First-principles data

Q: What does r2SCAN meta-GGA give for FeGaAlSe4 (P222, orthorhombic)?
A: The total magnetic moment per atom is 0.00 μB per atom.

Q: What does r2SCAN+rVV10, against HSE06's band edges give for Sb on Te's site in KSmTe2 (R-3m) (remark: 4f levels left out)?
A: The dopant acceptor level above the VBM is 0.70 eV and the deepest defect energy level (above the VBM or below the CBM, whichever is closer) is 0.70 eV.

Task: estimate the HSEsol result for Ga2ZrSe4 (P3m1, trigonal).
Answer: E_form -1.06 eV/atom

Task: estimate the r2SCAN+U result for BeMo2O4 (Pnma, orthorhombic).
Answer: computed smallest valence-to-conduction band separation at the same k-point 3.48 eV and computed Eg^SOC 3.46 eV

Q: What does r2SCAN meta-GGA give for Al8C3N4 (R3m)?
A: The E_form is -0.90 eV/atom.

Task: estimate the r2SCAN meta-GGA result for a (100)-oriented surface of NaTcO3 (P2_1/m, monoclinic).
Answer: surface energy per unit area 0.57 J/m²

Task: estimate the r2SCAN meta-GGA result for the (011) surface of Co3NiGe4 (Pm).
Answer: surface energy per unit area 1.58 J/m²

Q: What does r2SCAN meta-GGA give for Ti3PtC2 (P6_3/mmc, hexagonal) (rich: C)?
A: The surface energy of the most stable facet and termination in the C-rich limit is 1.57 J/m² and the work function Φ for the most stable facet and termination at the C-rich limit is 4.25 eV.

Task: estimate the r2SCANh result for GaAl4Cr2V5O18 (P-1, triclinic).
Answer: E_form -2.87 eV/atom

Q: What does HSE06 hybrid DFT give for Zn2MnTe3 (Cmc2_1, orthorhombic)?
A: The computed smallest valence-to-conduction band separation at the same k-point is 2.63 eV and the computed Eg^SOC is 2.48 eV.

Q: What does r2SCAN+rVV10 give for the (105) surface of Ni2Mn2Th5N9 (I4/mmm)?
A: The surface energy per unit area is 1.68 J/m².

Task: estimate the derived from HSE06, and from the study of doping limits (r2SCAN+rVV10, against HSE06's band edges) result for NaLi3TiTeSe3 (P21).
Answer: energy span from the hole-doping limit to the electron-doping limit 0.72 eV

Task: estimate the an optimally tuned hybrid (PBE-based) result for Hg3BeS4 (I-42m).
Answer: tuned short-range exact-exchange mixing parameter 24.7 % and quadratic spread of the Wannier function used to tune the functional 2.39 Å²

Task: estimate the r2SCAN+rVV10 result for Na3VSe4 (Pnma).
Answer: E_form -1.06 eV/atom

Task: estimate the DFT (PBEsol) result for Hf2Bi (P6_3/mmc, hexagonal).
Answer: total magnetic moment per atom 0.00 μB per atom

Q: What does r2SCAN meta-GGA give for Pb2Sc14N10S3 (P-6m2, hexagonal)?
A: The shear modulus μ is 97 GPa and the Young's modulus E is 235 GPa.